Computed values

trigonal Mo₂Ru (No. 164) by r2SCAN -> DOS within ~0.2 eV of E_F 1.175 states/eV per atom
hexagonal BaCuP (No. 187) by r2SCAN -> formation energy -0.89 eV per atom
MgIn2SnO6 (P-3m1) by PET-OMat-S+D3(BJ) (machine-learned potential) -> elastic stiffness constant C44 27.29 GPa, polycrystalline Poisson's ratio ν (Hill average) 0.352
monoclinic GaAl₃N₂P₂ (No. 6) by PBEsol -> min. optical phonon freq. at Γ (imag. as negative) 112.9 cm-1